Calculated properties

1. NiFe₂B₃ (Cmcm, no. 63), ε_biax = -4.5% in the (001) plane: PBE average volume per atom 8 A^3/atom